First-principles data

r2SCAN meta-GGA run on In at the Σ13 (510)[001] symmetric tilt grain boundary in bcc Mo, one solute atom per 0.76 nm² (remark: only its sign was checked against measurements) finished: free-surface minus interface segregation energy per solute atom (Rice-Wang, negative = embrittling), with the most stable site on either fracture surface = -1.55 eV, change in work of separation per unit area (solute at its most stable site on either fracture surface) = -0.33 J/m^2
GGA-PBEsol run on W at the fcc Cu Σ17(410)[001] symmetric tilt grain boundary, one impurity atom per 0.79 nm² (remark: only its sign in r2SCAN was checked against measurements) finished: Rice-Wang ΔW_sep per solute, no solute migration to a better surface site after cleavage (< 0 embrittling) = 1.59 eV